DFT results

Task: estimate the PET-OMAD-S (machine-learned potential) result for MnCo [Pmma] (remark: without LO-TO splitting).
Answer: highest Γ-point phonon frequency 304 cm-1

Task: estimate the r²SCAN result for K3PSe3S [Cm] (remark: without LO-TO splitting).
Answer: highest Γ-point phonon frequency 548 cm-1

Q: What does MACE-MPA-0 (machine-learned potential) give for orthorhombic PdP2O6 [Pmna] (uniaxial [100] strain of +1.5%) (remark: without LO-TO splitting)?
A: The highest Γ-point phonon frequency is 1107 cm-1.

Q: What does r²SCAN give for HfIr2Si2 [I4/mmm] (on the lattice of HfNi2Si2) (remark: without LO-TO splitting)?
A: The highest Γ-point phonon frequency is 718 cm-1.